DFT results

transition-state theory on r2SCAN+rVV10 (no better than guessing on published processes) predicts that the initial uptake of tricarbonyl(trimethylenemethane)ruthenium after the inhibitor trimethoxy(propyl)silane (100 Pa; a full layer wherever it stays) on a-WO3 (4.1 OH/nm², model of W native oxide) vs. a-SiO2 (4.1 OH/nm²) (precursor partial pressure 10 Pa) (remark: this method missed its lab check on sticking probabilities; first steps on ideal surfaces, not a film's selectivity; one patch of a glass that a learned potential made; the limits are for a further step that takes 1 s or no time; the reference surface relaxed to a lower form; the slab has a lower form; this approach missed its lab check on selectivity; uptake on oxidised W is rough) has a lower end of the estimated range of log10 of the oxidised W versus SiO2 uptake-rate ratio at 250 °C of -5.8, a lower end of the estimated range of log10 of the oxidised W versus SiO2 uptake-rate ratio at 350 °C of -4.7, an upper estimate of the log10 relative uptake rate, surface-oxidized W versus SiO2, at 250 °C of -4.3 and an upper estimate of the log10 relative uptake rate, surface-oxidized W versus SiO2, at 350 °C of -1.4.